Calculated properties

Compound	Symmetry	Case	Theory	Remark	Result
α-cristobalite SiO2(101) with 4.9 single silanols per nm²	-	band of the bend of OH bonded to Si (mixed with the Si-O stretch of OH bonded to Si; the 2nd highest in wavenumber of 3 such; one mode per cell) at the reacting site before the step Zr-O-H* + HfCl4 → Zr-O-HfCl3* + HCl (earlier: ZrCl4 binds at O-H and loses Cl as HCl, then H2O replaces the grafted group's Cl with OH, releasing HCl (three times)), 1.6 nm² cell	PBEsol	not checked against measurements	IIR per cell (E ⊥ surface) 1.0 km/mol
clean silicon (111) surface with its 2×2 adatom–rest-atom reconstruction	-	S atom (in C2H5S; bonded to C, and to Si of the surface) of reacted EtSH (split into C2H5S (on Si) and H (on Si)), coverage 0.65 × 10¹⁴ cm⁻²	HSE06 ΔSCF on r2SCAN+rVV10 geometries	its lab check passed, but had no case like this; the real surface's full reconstruction is left out; other products may be lower	S 2p3/2 binding energy (referenced to the vacuum level of the adsorbate-free surface, calibrated to one measured line) 166.73 eV
ligand substitution reaction [Au(C3H4N2)(H2O)3]³⁺ + C3H4N2 → [Au(C3H4N2)2(H2O)2]³⁺ + H2O in water	-	ligand, in any protonation state: imidazole	ωB97M-V/SMD//B3LYP-D4 with 12 explicit outer waters	this method missed its lab check; the method's mean absolute error on like measurements is 2.5 log units	binding constant expressed as log10 K at 25 °C 11.3; standard Gibbs free energy change for the reaction at 25 °C -64.4 kJ/mol
interstitial H in amorphous In-Ga-Zn-O with an In:Ga:Zn atomic ratio of 2:1:3	-	mean of the samples	HISS + transition-state theory with r2SCAN prefactors	a learned potential made the glass; the activation energy is too high, to judge by measurements	log₁₀ D_eff (cm² s⁻¹) at 100 °C, accounting for trapping in charge state -1, with the Fermi level at the conduction-band minimum -19.8; log₁₀ D_eff (cm² s⁻¹) at 200 °C, accounting for trapping in charge state -1, with the Fermi level at the conduction-band minimum -15.8
gas-phase oxidative addition Mo(EtCp)2 + H2O → MoH(EtCp)2(OH)	-	-	ωB97M-V//ωB97X-D3(BJ)	this method missed its lab check on activation energies	Δ‡H at 298 K (triplet PES, referenced to separated reactants) 145.4 kJ/mol
Si3H8* → SiH3SiH2SiH2* + H* on the Si-terminated tetragonal MoSi2(112) surface with 4.0 PF3/nm² preadsorbed	-	surface cell area 1.24 nm²	rev-vdW-DF2	this method missed its lab check on clean surfaces' barriers; the layer has a lower arrangement that the search missed; the surface itself rearranges; counts from the reactant's rearranged layer; the top may be too high, as its layer is in a higher form than the reactant's; the search may have missed a lower arrangement of the layer	TS energy vs. gas-phase reactant -0.11 eV; coverage-induced shift of the transition-state energy from its clean-surface value, both relative to the gas phase 0.14 eV
GaP	F-43m, no. 216	Li interstitial at the P core of the perfect 60° dislocation, Burgers vector 1/2⟨110⟩, line along ⟨110⟩, glide plane (111), core structure: glide set, with a 5/7 ring and a single period, one defect per 15.4 Å of line	HSE06 on r2SCAN geometries	the same calculation in r2SCAN missed its lab check in Si; includes the potential of a charged line, which depends on the cell	defect–dislocation binding energy for q = +1, positive for attraction 0.79 eV
OH⁻-mediated Si–N bond breaking in the Si(NH2)3-NH2 cluster model of silicon nitride in water	-	with 2 extra explicit water molecules and 1 M etchant, via an associative route	r2SCAN-D4/SMD//B3LYP-D4	this method missed its lab check	ΔG(separated reactants → reactant complex) at 25 °C 21.7 kJ/mol; activation free energy ΔG‡ from the isolated reactants to TS1 at 25 °C (H transfer with formation of the Si-O bond) 68.4 kJ/mol; relative Gibbs energy of intermediate 1 (adduct, 25 °C, separated reactants = 0) 36.8 kJ/mol; Gibbs free energy of the second intermediate (adduct) relative to the separated reactants at 25 °C 22.8 kJ/mol; TS3 free energy vs. free reactants (Si-N bond rupture, 25 °C) 30.8 kJ/mol; Gibbs energy ΔG of the post-reactive complex relative to the reactants at infinite separation (25 °C) -36.6 kJ/mol
zincblende GaAs	F-43m, no. 216	pair made of a silicon-on-gallium substitution and a gallium-site vacancy, charge 0, spin 1, about C1 symmetry, nucleus: As with 3 Ga at 2.44 to 2.46 Å, 3.91 Å from the atom with the most spin	PBEsol on HSE06 geometries	the ground state is unsure; the isotropic part lacks core polarization; in a test radical the isotropic part was over 25% off the all-electron value	isotropic hyperfine coupling to arsenic-75 125 MHz; ⁷⁵As anisotropic HFCC (A∥ − A_iso)/2 50.1 MHz
uncharged aqueous species [Ce(C2H3O2)2(OH)(H2O)3]	-	distorted dodecahedral, doublet, ligand bound by 4 carboxyl O; ligand, in any protonation state: acetate	B3LYP-D4/C-PCM with no outer waters	-	highest normal-mode frequency (harmonic) 3841 cm⁻¹
hydroxylated monoclinic ZrO2(-111), with 4.5 bridging OH per nm²	-	N atom (bonded to H and 2 C, and to Zr of the surface) of intact adsorbed HNMe2, coverage 0.75 per nm²	PBEsol ΔSCF on r2SCAN+rVV10 geometries	its lab check passed, but had no case like this	N 1s binding energy (referenced to the vacuum level of the adsorbate-free surface, calibrated to one measured line) 404.66 eV
OH-terminated m-HfO2(-111) (terminal OH: 2.3 nm⁻², bridging OH: 2.3 nm⁻²)	-	intact adsorbed AlHMe2, coverage 0.76 × 10¹⁴ cm⁻²	r2SCAN on r2SCAN+rVV10 geometries	a bond of the surface opens	adsorbate-induced vacuum level shift relative to the adsorbate-free surface 0.17 eV
cleavage of the Si–O bond by HF in water for the Si(OSiH3)F2-OSiH3 cluster model of SiO2	-	with 2 extra explicit water molecules and 1 M etchant, via an associative route	PBE0-D3(BJ)/SMD//B3LYP-D4	this method missed its lab check	TS3 free energy vs. free reactants (Si-O bond rupture, 25 °C) 45.8 kJ/mol; Gibbs energy ΔG of the post-reactive complex relative to the reactants at infinite separation (25 °C) 34.0 kJ/mol
ZrCp(NMe2)3 adsorbed on hydroxylated wurtzite ZnO(0001), with 5.6 bridging OH per nm²	-	molecular adsorbate, areal density 0.92 nm⁻²	r2SCAN+rVV10	partly dissociated, with a bond stretched by over 18%; the slab has an unscreened polarization field; a bond of the surface opens	surface preparation energy (distortion to the adsorption geometry) 2.10 eV; deformation energy of the adsorbate 2.78 eV; adsorbate-surface interaction energy E_int at the adsorbed geometry -7.22 eV; nonlocal dispersion contribution to the adsorption energy -0.92 eV
H_O (one H on an O site) in amorphous In-Si-Zn oxide with In:Si:Zn = 3:1:2	-	sample of 12 electron-trapping sites, Fermi energy at the conduction band edge	DD-PBE0	a learned potential made the glass; not checked against measurements	percentage of sites favoring the +1 charge state energetically 83 %; percentage of sites favoring the -1 charge state energetically 17 %
4H-SiC	-	pair made of a chlorine-on-carbon substitution and a scandium-on-silicon substitution, 4H polytype, charge -1, spin 1/2, on the hexagonal site of C and the quasi-cubic site of Si, about C1 symmetry, nucleus: Cl with 2 Si at 2.14 to 2.38 Å and 1 Sc at 2.33 Å, part of the defect, 2.38 Å from the atom with the most spin	r2SCAN on HSE06 geometries	-	CQ(³⁵Cl) -19.7 MHz; integrated spin magnetization in the atom's Voronoi volume 0.025 electrons
near-interface P_Si centre in HfO2/SiO2/Si0.75Ge0.25(001) with Si0.75Ge0.25 strained to Si	-	2.1 Å into the Si0.75Ge0.25 from interface 1, its upper (001) face against SiO2	TASK	one site in one model; one charge is only metastable; includes a wider rearrangement of the stack; the same calculation in HSE06 missed its lab check	(0/-1) charge transition level above the VBM of Si0.75Ge0.25 0.94 eV
YCoGe2	Cmcm	-	RPBE	-	unit cell dimension a 4.1822 Å; unit cell dimension b 16.7023 Å; unit-cell parameter c 4.2017 Å
gas-phase ligand-exchange reaction HfCl4 + In(CH3)3 → Hf(CH3)Cl3 + In(CH3)2Cl	-	-	r2SCAN-D4//ωB97X-D3(BJ)	not checked against measurements	relative enthalpy ΔH of the singlet TS in step 2 of 2 at 298 K (separated reactants as zero) -23.0 kJ/mol
amorphous mixed oxide of indium, gallium and zinc in the atomic proportions 2:3:1	-	O atom (bonded to 2 Ga and 1 Zn at 1.82 to 2.04 Å), pristine structure from quench run 6	r2SCAN	such values missed their lab check; a learned potential made the glass	¹⁷O quadrupole coupling constant (C_Q) 5.54 MHz; asymmetry ηQ of the quadrupole coupling tensor 0.15
ordered Ga0.125Al0.875N	Cm, no. 8	lead-on-aluminum substitution, ordered alloy, Wyckoff position 2a, coordinated by 4 N at an average distance of 1.90 Å	HSE06	this method missed its lab check	highest stable charge state 1 e; minimum stable charge state -1 e
alpha-Al2O3	R-3c, no. 167	calcium-on-aluminum substitution, charge +1, spin 1, about C1 symmetry, nucleus: Al with 6 O at 1.80 to 2.05 Å, 2.0 Å from the atom with the most spin, mean of 2 alike	HSE06	the isotropic part lacks core polarization	aluminum-27 A-tensor principal value closest to zero -7.00 MHz; ²⁷Al principal hyperfine constant Aii (middle in magnitude) -7.37 MHz; principal ²⁷Al hyperfine coupling of largest magnitude -8.11 MHz
amorphous In-Ga oxide (In:Ga = 1:2)	-	In atom (neighbours O at 2.06, 2.12, 2.14, 2.21 and 2.29 Å; nearest metal In at 3.12 Å; 2.2 Å from the defect) at an O vacancy (charge +2; the missing O was bonded to 2 In and 1 Ga; nearest metals In at 2.2 Å, In at 2.3 Å, Ga at 2.8 Å, Ga at 3.3 Å and Ga at 3.5 Å)	r2SCAN	such values missed their lab check, which had only other elements; a learned potential made the glass; includes a lasting rearrangement of the glass	quadrupole coupling constant C_Q of ¹¹⁵In 163 MHz; asymmetry ηQ of the quadrupole coupling tensor 0.38
a-Si3N4 with 4.3 NH2/nm² and 4.3 NH/nm²	-	N atom (in a molecule with no bond to the surface; bonded to 2 C and Si; one of 2 alike) of intact adsorbed SiMe2(NMe2)2, coverage 0.86 × 10¹⁴ cm⁻²	HSE06 ΔSCF on r2SCAN+rVV10 geometries	its lab check passed, but had no case like this; one small patch, and a learned potential made the glass; the surface is metastable, as it has a lower form	N 1s binding energy (referenced to the vacuum level of the adsorbate-free surface, calibrated to one measured line) 403.08 eV; XPS chemical shift of N 1s from the substrate component 2.01 eV